Calculated properties

* non-crystalline In–Ga–Zn oxide with [In]:[Ga]:[Zn] = 4:2:3, O atom (neighbours In at 2.08 Å (which has 5 O), Zn at 2.17 Å (4 O), In at 2.17 Å (5 O), In at 2.23 Å (6 O); 2.51 Å from the defect) at an O vacancy (charge 0; the missing O was bonded to 1 In, 1 Ga and 2 Zn; nearest metals Ga at 1.5 Å, Zn at 1.7 Å, Zn at 2.1 Å, In at 2.4 Å and Zn at 3.4 Å): r²SCAN with a full core hole (remark: such values missed their lab check; a learned potential made the glass) O K-edge XANES onset shift (same atom, with defect minus without) -0.32 eV, O K-edge XAS centroid shift vs. the same atom in the defect-free structure -0.12 eV